With hybrid DFT (HSE06), we obtain for the CaCu4Zn2(1 0 1) surface (I4/mmm) (7.8 Å thick film) a DOS within ~0.2 eV of E_F of 0.360 states/eV per atom.
Calculations on ScHfCu (I4mm) with r²SCAN+SOC yield a DOS within ~0.2 eV of E_F of 1.325 states/eV per atom and an avg. Fermi velocity v_F of 2.242 10⁵ m/s.
Calculations on the (100) surface of InAu5Sb2 (P21/m) (9.7 Å film) with WC yield a DOS within ~0.2 eV of E_F of 0.404 states/eV per atom.
Calculations on FeCo5Ga4 (P4/mmm) with DFT (r2SCAN) (remark: doubtful) yield a DOS within ~0.2 eV of E_F of 0.344 states/eV per atom, a spin polarization near the Fermi level of 18.33 %, a Voigt–Reuss–Hill shear modulus of 91.32 GPa, an isotropic Young's modulus in the Voigt–Reuss–Hill (VRH) scheme of 235.9 GPa, an elastic tensor component C11 of 255.5 GPa and an elastic tensor component C12 of 154.2 GPa.
Calculations on the FeAlGe(0 0 1) surface (P4/nmm) (21.9 Å thick film) with HISS yield a DOS within ~0.2 eV of E_F of 0.298 states/eV per atom.
With DFT (PBEsol), we obtain for the Ba4Mg3Ag(1 1 0) surface (P4/mmm) (14.8 Å thick film) a DOS within ~0.2 eV of E_F of 0.999 states/eV per atom.
Calculations on the NpOs2Si2(1 0 0) surface (I4/mmm) (4.1 Å thick film) with DFT (r2SCAN) (remark: doubtful) yield a DOS within ~0.2 eV of E_F of 0.707 states/eV per atom, a spin polarization near the Fermi level of 20.51 % and a maximum local spin moment of 3.499 μ_B.
Calculations on the ScPdSi(0 0 1) surface (Pnma) (3.7 Å thick film) with DFT (PBEsol) yield a DOS within ~0.2 eV of E_F of 0.710 states/eV per atom.
With optB88-vdW, we obtain for the BaPb3(0001) surface (R-3m) (22.9 Å thick film) a DOS within ~0.2 eV of E_F of 0.480 states/eV per atom.
With hybrid DFT (HSE06), we obtain for the NiAl4(1 1 0) surface (I4/mmm) (5.9 Å thick film) (remark: doubtful) a DOS within ~0.2 eV of E_F of 0.379 states/eV per atom.
With DFT (PBEsol), we obtain for a (100) film of BaPdGe3 (about 9 Å thick) (remark: doubtful) a DOS within ~0.2 eV of E_F of 0.406 states/eV per atom.
Calculations on Hf2Au3 (P4/nmm) with MGGAC yield a DOS within ~0.2 eV of E_F of 0.358 states/eV per atom.
With hybrid DFT (HSE06), we obtain for the LaPtGa2Al(1 0 0) surface (Imm2) (8.5 Å thick film) (remark: doubtful) a DOS within ~0.2 eV of E_F of 0.499 states/eV per atom.
Calculations on TiAlV2C4 (C2/m) with hybrid DFT (HSE06) yield a DOS within ~0.2 eV of E_F of 0.212 states/eV per atom.
Calculations on the (010) surface of Ag2AlTe3 (Cc) (6.6 Å film) with DFT (r2SCAN) yield a DOS within ~0.2 eV of E_F of 0.769 states/eV per atom.
With DFT (r2SCAN), we obtain for the (10-10) surface of LaAg3Zn2 (P63/mmc) (7.9 Å film) (remark: doubtful: the cells may differ in a second way, such as a distortion that only some of them made, so their differences needn't come from the stated change) a DOS within ~0.2 eV of E_F of 0.419 states/eV per atom.
Calculations on the NaLi2CrO4(1 0 0) surface (I-42m) (5.0 Å thick film) with DFT (PBEsol) yield a DOS within ~0.2 eV of E_F of 0.418 states/eV per atom, a spin polarization near the Fermi level of 100 % and a maximum local spin moment of 0.760 μ_B.
Calculations on a thin (10-10)-oriented layer of Nb2RuAl3 (film thickness ~13 Å, plane indexed on the ordered lattice, Ge replacing the outermost Al atoms) with DFT (r2SCAN) yield a DOS within ~0.2 eV of E_F of 0.586 states/eV per atom.
With DFT (PBEsol), we obtain for a thin (110)-oriented layer of Ba5Mg4Ga (roughly 9 Å in thickness, a {110} face of the cubic parent, outermost gallium substituted with germanium) a DOS within ~0.2 eV of E_F of 1.083 states/eV per atom.
Calculations on the TaMo8(1 1 0) surface (I4/mmm) (20.0 Å thick film) with DFT (r2SCAN) yield a DOS within ~0.2 eV of E_F of 0.632 states/eV per atom.
With DFT (PBEsol), we obtain for the (101) surface of Sr3Au2Sn (P4/mmm) (3.6 Å film) (remark: doubtful) a DOS within ~0.2 eV of E_F of 0.671 states/eV per atom.
Calculations on a sheet of CoTe (P4/nmm) (4 layers) with rVV10 yield a DOS within ~0.2 eV of E_F of 1.055 states/eV per atom.
With DFT (PBEsol), we obtain for Sc4RuPd3 (P4/mmm) a DOS within ~0.2 eV of E_F of 0.539 states/eV per atom, a Voigt–Reuss–Hill shear modulus of 43.59 GPa, an isotropic Young's modulus in the Voigt–Reuss–Hill (VRH) scheme of 117.8 GPa, an elastic tensor component C11 of 194.4 GPa, an elastic tensor component C12 of 92.40 GPa and an elastic tensor component C13 of 116.2 GPa.
With hybrid DFT (HSE06), we obtain for the Pd2P(1 1 1) surface (Fm-3m) (13.0 Å thick film) (remark: doubtful) a DOS within ~0.2 eV of E_F of 0.460 states/eV per atom.
With hybrid DFT (HSE06), we obtain for Mg3Rh2Zn4 (C2/m) a DOS within ~0.2 eV of E_F of 0.273 states/eV per atom.
With DFT (PBEsol), we obtain for PdZn5 (Amm2) a DOS within ~0.2 eV of E_F of 0.264 states/eV per atom.
With optB88-vdW, we obtain for the (110) surface of TaCu2Al (P4/mmm) (10.1 Å film) a DOS within ~0.2 eV of E_F of 0.611 states/eV per atom.
Calculations on the ordered Hf0.5Zr0.5As0.5P0.5(11-20) surface (P-6m2) (9.2 Å thick film) with hybrid DFT (HSE06) yield a DOS within ~0.2 eV of E_F of 0.323 states/eV per atom.
Calculations on the Y3Rh2NiIn3(10-10) surface (P-62m) (6.4 Å thick film) with DFT-LDA yield a DOS within ~0.2 eV of E_F of 0.643 states/eV per atom.
With hybrid DFT (HSE06), we obtain for the W4Mo2C3(0 1 0) surface (Cm) (4.5 Å thick film) a DOS within ~0.2 eV of E_F of 0.530 states/eV per atom.
Calculations on the Y2CoAg(1 1 0) surface (P4/mmm) (7.1 Å thick film) with DFT (r2SCAN) (remark: doubtful) yield a DOS within ~0.2 eV of E_F of 0.801 states/eV per atom.
Calculations on the Ni7Cu2(11-20) surface (P-31m) (6.4 Å thick film) with DFT (PBEsol) yield a DOS within ~0.2 eV of E_F of 1.544 states/eV per atom, a spin polarization near the Fermi level of -75.88 % and a maximum local spin moment of 0.724 μ_B.